First-principles data

| compound | case | theory | remark | result |
|---|---|---|---|---|
| amorphous In-Ga-Zn oxide (In:Ga:Zn = 2:1:2) | Zn atom (bonded to 3 O; to 4 O without the defect; 2.58 Å from the defect) at an O vacancy (charge 0; the missing O was bonded to 2 In and 2 Zn; nearest metals In at 2.0 Å, In at 2.2 Å, Zn at 2.6 Å, Zn at 3.1 Å and In at 3.7 Å) | DFT (r2SCAN) | such values missed their lab check; a learned potential made the glass; it may ionize in a larger cell; the sign means little, as η is near 1 | quadrupole coupling C_Q of ⁶⁷Zn -44.4 MHz; field-gradient asymmetry η 0.98 |
| bare W(110) | reaction [C4H10O3Si]H* + HfCl4 → [C4H10O3Si]HfCl3* + HCl at a full inhibitor layer of butyltrihydroxysilane (bound by Si(nBu)(OH)3 → SiC4H11O3* + ½ H2; 5.4 per nm²), less one molecule per cell,, 1.48 nm² cell, gas at 10 Pa | transition-state theory on optB88-vdW//r2SCAN+rVV10 | not checked against measurements; from a constrained structure, not a true saddle; the reference layer relaxed to a lower form; with estimated vibrations | Arrhenius activation energy of the reaction from the adsorbed state (250 °C) 0.61 eV; log10 of the rate constant of the reaction from the adsorbed state in s⁻¹ (250 °C) 5.4; log10 of the reaction probability per collision (250 °C) -6.9 |
| HfCl4/GaN(10-10)-(OH,H) with one OH on every top Ga and one H on every top N | non-dissociative adsorption, θ = 1.01 nm⁻² | RPBE-D3//r2SCAN+rVV10 | not checked against measurements | adsorption energy (negative if bound) -2.03 eV |
| low-density amorphous InGaZnO4 (5.53 g/cm³) | O atom (bonded to 1 Ga and 2 Zn; to 1 Ga and 3 Zn without the defect; 3.40 Å from the defect) at interstitial H (charge +1; as a hydroxyl; nearest metals Zn at 2.4 Å, Zn at 2.4 Å, Zn at 2.4 Å, Ga at 2.4 Å and In at 2.7 Å) | HSE06 on r2SCAN geometries | such values missed their lab check; a learned potential made the glass | quadrupole coupling C_Q of ¹⁷O 3.97 MHz |
| Al replacing Si at the (103)[010] STGB in C11b WSi2 | one segregated atom for every 1.00 nm² of boundary | DFT (r2SCAN) | not checked against measurements | Rice-Wang change in the work of separation per solute atom (negative if embrittling) (solute at its most stable site on either fracture surface) 0.46 eV; change in the work of separation per area (solute at its most stable site on either fracture surface) 0.07 J/m²; free-surface segregation energy from a substitutional site in bulk WSi2 (negative if bound) (solute at its most stable site on either fracture surface) 0.03 eV |
| orthorhombic cupric selenide | relaxed using the r2SCAN functional, a the shortest axis and c the longest | LAK + Boltzmann transport with a constant mean free path | the same calculation in r2SCAN missed its lab check; so anisotropic that a polycrystal's value can lie far from the mean | apparent carrier density from the size of the mean Hall coefficient at 295 K 1.10 ×10²² cm⁻³; Hall mobility at 295 K per nm of mean free path 2.32 cm²/(V s) |
| H3O⁺-assisted Si–O scission of Si(NHSiH3)2(OH)-OSiH3 (SiON cluster model) by HF in water | with 3 extra water molecules treated explicitly, 1 mol L⁻¹ preassembled etchant, via an associative pathway | ωB97M-V/SMD//B3LYP-D4 | this method missed its lab check; in ωB97M-V/SMD it lies below a neighboring minimum, so is no barrier from that side | Gibbs energy of the fourth transition state relative to the separated reactants (2 H transfers, 25 °C) -11.6 kJ/mol |
| B2H6 on a distorted clean cubic TaN(100) surface | coverage 0.65 per nm², reacted: 1 of its B on 1 N and 1 Ta, 2 of its H on 1 Ta, 1 of its B on 1 Ta, rearranged, and in the adsorbate 1 B-H bond opened | vdW-DF2 | the same calculation in r2SCAN+rVV10 missed its lab check; the thin slab distorts; the surface is metastable, as it has a lower form; other products may be lower | reactive adsorption energy from the gas (negative if exothermic) -1.38 eV |
| Ag segregated at the Σ9 (221)[1-10] symmetric tilt grain boundary in fcc Cu | most stable site, solute coverage of 1 atom per 0.77 nm² | DFT (r2SCAN) | - | shortest Ag-Cu distance from the solute 2.44 Å; Bader charge of the Ag solute -0.09 e; Voronoi volume of the Ag solute 13.7 Å³ |
| dangling bond of As3≡Ga• type near the GaAs(110)/HfO2 interface | 1.0 Å into the GaAs from interface 2, the lower (110) face of GaAs against HfO2, total charge +1, reaction: Ga-H + H on an anion → bare Ga + H2 | hybrid DFT (HSE06) | one path at one site in one model; not checked against measurements | reverse barrier 0.50 eV |
| H loss from CH2OH* to give CHOH* and H* on the Si-terminated (10-11) facet of hexagonal-phase MoSi2 | - | harmonic transition-state theory on rev-vdW-DF2 | this method missed its lab check on barriers; the surface itself rearranges | log10 of the forward rate constant in s⁻¹ (200 °C) 4.9; log10 of the forward rate constant in s⁻¹ (300 °C) 6.4; log10 of the forward rate constant in s⁻¹ (400 °C) 7.5 |
| a-Si3N4 surface bearing 4.3 NH2 groups and 4.3 NH groups per nm² | MoCl5 adsorbed on a full inhibitor layer of benzotriazole (bound by benzotriazole + NH2* → C6H4N3* + NH3; 3.4 per nm²), A = 1.16 nm², P = 10 Pa | transition-state theory on r2SCAN+rVV10 | not checked against measurements; one patch of a glass that a learned potential made; the slab has a lower form; with estimated vibrations | log10 of the equilibrium fractional coverage by the intact molecule, ignoring reactions (400 °C) -8.2 |